Computed values

TiGeSi (100) surface in Fdd2, 6.2 Å film by PW91 -> work function φ 4.06 eV
rhodium, neutral nitrogen in an interstitial position, 27-atom cell by r²SCAN -> average DOS within approximately ±0.4 eV of the Fermi level 1.315 states/eV per atom
GeSiN2O in Cc, bromine replacing oxygen, 1 in 6 by SCAN (remark: doubtful: it includes the strain energy of another functional's geometry) -> substitution energy E_sub 5.36 eV
titanium palladium aluminum arsenide TiPdAlAs in Pmn2_1, zinc replacing palladium, 25% Zn by PBEsol -> average DOS within approximately ±0.4 eV of the Fermi level 0.743 states/eV per atom
Mg4Zn3O7 in C2/m, (100) surface, 9.5 Å film by revPBE -> E_vac − E_CBM 2.43 eV
Ti2Pt3Se10 in P-3m1, neutral Pt-on-Ti antisite, 45-atom cell by GFN1-xTB (tight binding) -> average DOS within approximately ±0.4 eV of the Fermi level 0.595 states/eV per atom
2H-silicon carbide, nitrogen replacing carbon, 1 in 18 by GFN1-xTB (tight binding) -> computed widest gap in the density of states around EF 2.583 eV, computed highest occupied to lowest unoccupied eigenvalue gap 0.000 eV [measured: undoped SiC (2H, P63mc): band gap 3.33 eV (indirect)]
ordered Ge0.25Si0.75 in C2/m by PET-MAD-S 1.6 (machine-learned potential) -> ΘD (elastic) 490.1 K